Simulation summary

crystal  symmetry  system  functional  remark  result
Ag<sub>5</sub>Al  -  thin film exposing the (11-20) face, ~9 Å slab cut parallel to {110} of the cubic parent structure, with Pd occupying the outermost Ag sites  PBEsol  -  average nearest-neighbour interatomic distance 2.643 Å; separation of the outermost nuclei along the surface normal 7.188 Å
Nb<sub>3</sub>Te<sub>2</sub>  I4/mmm  neutral Nb-on-Te antisite (Nb<sub>Te</sub>), 25 atoms per supercell  r²SCAN+D3(BJ)  -  average nearest-neighbor outward relaxation at the defect site 0.019 Å; maximum host-atom displacement 0.230 Å
C15 Mg<sub>2</sub>Th  -  neutral Th-on-Mg antisite (Th<sub>Mg</sub>), 24 atoms per supercell  PBEsol  -  N(E) within ~0.4 eV of E<sub>F</sub> 1.012 states/eV per atom
NiCu<sub>5</sub> (010)  Amm2  d<sub>slab</sub> = 5.0 Å  r²SCAN+rVV10  -  calculated band gap 0.00 eV
Ti<sub>2</sub>Pt<sub>3</sub>Se<sub>10</sub>  C2/m  freestanding sheet, layer count 2  r²SCAN+D3(BJ)  -  cleavage energy E<sub>cl</sub> 0.43 J m-2
Pt3S2O2  P4232  -  PBEsol  doubtful: the cell and its end members may not have kept one structure  ΔE<sub>mix</sub> vs. Pm-3n Pt<sub>3</sub>O<sub>4</sub> and Pm-3n Pt<sub>3</sub>S<sub>4</sub> 237.9 meV atom⁻¹
monocalcium aluminate (CaAl<sub>2</sub>O<sub>4</sub>)  P2<sub>1</sub>/m  (010)-oriented surface, d<sub>slab</sub> = 9.4 Å  LDA  -  CBM depth below vacuum 1.67 eV
stannite Cu<sub>2</sub>ZnGeTe<sub>4</sub>  -  Pt substituting for Zn (Pt<sub>Zn</sub>), 1 out of 4  PBEsol  -  calculated gap between the highest occupied and lowest unoccupied levels 0.000 eV
Pt2Zn4AlSi  P-6m2  -  PET-OMAD-S (machine-learned potential)  -  arithmetic mean of the Voigt and Reuss shear moduli 46.51 GPa; Young's modulus E in the Hill approximation 124.9 GPa; elastic tensor component C<sub>11</sub> 228.7 GPa; elastic tensor component C<sub>12</sub> 128.9 GPa; elastic tensor component C<sub>13</sub> 65.51 GPa; elastic tensor component C<sub>33</sub> 225.2 GPa
Sr<sub>3</sub>AuSn<sub>3</sub>  P-1  neutral Sn monovacancy (V<sub>Sn</sub>) (next to 1 Au and 1 Sn), 28-atom supercell, elemental reference states  PBEsol  -  formation energy 1.92 eV
MgCdS2  P-4m2  neutral Cd-on-S antisite, 32-atom cell, from the pure elements  HSE06  doubtful: it includes the strain energy of another functional's geometry  formation energy 5.62 eV
CrPd3Au  C2/c  (001) surface, 4.5 Å film  r²SCAN  not the ground state  magnetization M 0.78 μB/atom
SrAuCuGe2  I-4m2  (100) surface, 6.5 Å film  r²SCAN  -  average nearest-neighbour interatomic distance 2.649 Å; z<sub>max</sub> − z<sub>min</sub> of the slab's atomic positions 4.878 Å; minimum nearest-neighbour distance 2.447 Å
half-Heusler TiPtGe  -  Ca substituting for Ti (Ca<sub>Ti</sub>), 1 out of 8  r²SCAN  -  cell parameter a 6.006 Å; ⟨d⟩ from the doped site to its 4 NNs 2.735 Å; relative change in volume per atom 2.830 %
Ca<sub>2</sub>CdPAs  Cmc2<sub>1</sub>  -  r²SCAN  -  orientationally averaged effective hole mass (harmonic average) 0.378 m0; arithmetic mean of the Voigt and Reuss shear moduli 32.71 GPa; Young's modulus E in the Hill approximation 80.97 GPa; ν<sub>VRH</sub> 0.238; longitudinal acoustic velocity (polycrystalline average) 4.875 km/s; S-wave velocity of the polycrystalline material 2.859 km/s
NiAuZn<sub>3</sub> (010)  P2<sub>1</sub>/m  d<sub>slab</sub> = 5.5 Å  HSE06  -  electron work function 4.35 eV
MgZnSSe  R3m  (11-20) surface, 4.0 Å film  r²SCAN  -  γ<sub>surf</sub> 0.46 J m-2
Co<sub>4</sub>CuPt<sub>3</sub>Ni<sub>6</sub>  P1  -  PBEsol  -  N(E) within ~0.4 eV of E<sub>F</sub> 1.210 states/eV per atom; spin polarization near E<sub>F</sub> -56.18 %; largest on-site spin moment 1.810 Bohr magnetons; ΔE<sub>mix</sub> vs. C2/m Co<sub>2</sub>Pt<sub>2</sub>Ni<sub>3</sub> and C2/m Co<sub>2</sub>Cu<sub>2</sub>Ni<sub>3</sub> 0.827 meV atom⁻¹
GaAl<sub>3</sub>Sb<sub>4</sub>  I-42m  neutral Sb monovacancy (V<sub>Sb</sub>), 32-atom supercell, elemental reference states  r²SCAN+SOC  doubtful: it includes the strain energy of another functional's geometry  formation energy 3.51 eV
BaInP  -  thin film exposing the (100) face, thickness ≈ 8 Å, indices referred to the ordered cell  BEEF-vdW  doubtful  N(E) within ~0.2 eV of E<sub>F</sub> 0.342 states/eV per atom
Ba<sub>2</sub>Ga<sub>3</sub>Sn<sub>5</sub>  P-4m2  neutral Sn monovacancy (V<sub>Sn</sub>) (site 3 of 4), 30 atoms per supercell  HISS  -  N(E) within ~0.4 eV of E<sub>F</sub> 0.352 states/eV per atom
TiV<sub>4</sub>Cr (010)  C2/m  d<sub>slab</sub> = 4.1 Å  r²SCAN  -  N(E) within ~0.2 eV of E<sub>F</sub> 1.498 states/eV per atom
Ba2AlTe4  P21/m  neutral Ba vacancy (9-fold site), 28-atom cell  rMS-RPBEl  doubtful  N(E) within ~0.4 eV of E<sub>F</sub> 0.036 states/eV per atom
Sc<sub>2</sub>Ru<sub>4</sub>GaAl  P4/mmm  -  HSEsol  -  N(E) within ~0.4 eV of E<sub>F</sub> 0.730 states/eV per atom